triclinic Ta5Nb4Au2 [P-1]
functional: r²SCAN
ΔE_f: -0.03 eV atom⁻¹

Pd13Si2 [P-1]
functional: r²SCAN
Si-site V_zz: -1.74 ×10²¹ V/m²
EFG asymmetry parameter η at the Si site: 0.55

NaUBr6 [C2]
functional: HSE
maximum magnitude of the atomic-sphere moment μ(U): 1.16 μB

monoclinic KSrPuO4 [Cm]
functional: r²SCAN
average electron effective mass: 43.00 m₀